DFT results

Compound & Space group & System & Functional & Result \\
\hline
Al$_2$InP$_3$ & P3m1 & in the InAl$_2$As$_3$ lattice & DFT-PBEsol & average nearest-neighbor distance 2.475 Å; P-site bond length averaged over the 4 nearest neighbours 2.519 Å \\
In$_2$W$_2$BC & Amm2 & in the W$_2$Al$_2$BC lattice & DFT-PBEsol & average nearest-neighbor distance 2.078 Å; avg. 1NN shell distance (In site) 2.316 Å \\
AlB2-type TaB$_2$ & - & [11-20], [1-100] shear strain component = +2.25% & DFT-PBE & average nearest-neighbor distance 1.991 Å; minimum distance from Ta to its nearest neighbors 2.432 Å; largest Ta–ligand distance in the first coordination shell 2.455 Å \\
hexagonal Ge2Sb2Te5 & P-3m1 & -2.4% biaxial strain in the (0001) plane, other dimensions held & rVV10 & average nearest-neighbor distance 3.003 Å; minimum distance from Te to its nearest neighbors 2.988 Å; largest Te–ligand distance in the first coordination shell 3.211 Å \\